Computed values

1. EuCoRuSi2 (space group No. 119): optB86b-vdW+U near-Fermi-level density of states (DOS, window half-width ≈ 0.4 eV) 0.600 states/eV per atom, spin polarisation in the vicinity of the Fermi level 19.06 %, maximum local spin moment 6.666 Bohr magnetons
2. InAl5P4Sb2 (space group No. 156), Ge dopant on a Sb site (next to 1 Al and 3 In), 1 out of 6: r²SCAN near-Fermi-level density of states (DOS, window half-width ≈ 0.4 eV) 0.059 states/eV per atom
3. ZrPdGe (space group No. 36): r²SCAN near-Fermi-level density of states (DOS, window half-width ≈ 0.4 eV) 0.258 states/eV per atom
4. FeCo2Ge2 (space group No. 51), Au dopant on a Co site (11-fold site), 1 out of 12: r²SCAN near-Fermi-level density of states (DOS, window half-width ≈ 0.4 eV) 0.572 states/eV per atom, spin polarisation in the vicinity of the Fermi level -28.38 %, cell spin magnetic moment 21.42 Bohr magnetons, maximum local spin moment 2.904 Bohr magnetons